First-principles data

Ti<sub>2</sub>IrPtNi<sub>2</sub>Ga<sub>2</sub> [P-4m2, tetragonal] | HSE | energy of formation -0.8 eV per atom
CdGeO<sub>3</sub> [R-3c, rhombohedral] | GGA-PBEsol | energy of formation -1.5 eV per atom
VS<sub>2</sub> [Fmm2, orthorhombic] | RPA@PBEsol (remark: doubtful: it includes the strain energy of another functional's geometry) | energy of formation -1.0 eV per atom
BaMg<sub>2</sub>LaFe [P4/mmm, tetragonal] | r²SCAN | energy of formation 0.2 eV per atom